| Formula | System | Functional | Remark | q_IAO(Si) in the ground state [e] |
|---|---|---|---|---|
| HfO2/SiO2 on s-Si0.75Ge0.25(001) (pseudomorphic to Si) | Si atom (bonded to 1 H at 1.48 Å, 2 Si at 2.34 to 2.36 Å and 1 Ge at 2.39 Å; bonded to the added H; 1.5 Å into the Si0.75Ge0.25 from the Si0.75Ge0.25/SiO2 interface at the channel's upper face) at a Si vacancy with added 3 H (charge +1; 2.9 Å into the Si0.75Ge0.25 from the Si0.75Ge0.25/SiO2 interface at the channel's upper face) in a stack | HSE06 | one small model of the interface; the alloy is an ordered stand-in | -0.06 |
| amorphous SiO2 with an amorphous HfO2 overlayer | Si atom (bonded to 3 O at 1.67 to 1.70 Å and 1 Hf at 2.79 Å; 2.8 Å from the defect's centre; 0.9 Å into the amorphous SiO2 from the interface) at an O vacancy with added H (charge -1; 1.6 Å into the amorphous HfO2 from the interface) in a stack | HSE06 | one small model of the interface; includes a wider rearrangement of the stack; atoms move off their sites | 1.07 |
| SiO2 on 4H-SiC(0001) and (000-1) | Si atom (bonded to 3 O at 1.61 to 1.65 Å and 1 Si at 2.41 Å; 1.3 Å from the defect's centre; 3.6 Å into the amorphous SiO2 from the interface at the Si face (0001) of 4H-SiC) at an O vacancy (charge 0; 2.7 Å into the amorphous SiO2 from the interface at the Si face (0001) of 4H-SiC) in a stack | HSE06 | one small model of the interface | 1.38 |
| nitrided SiO2 on Si(001) | Si atom (bonded to 1 O at 1.66 Å, 1 S at 2.12 Å and 2 Si at 2.34 to 2.35 Å; bonded to the added S; 1.2 Å into the Si from the interface) at a regular Si-Si bond with added S (charge 0; 0.9 Å into the Si from the interface) in a stack | HSE06 | one small model of the interface | 0.72 |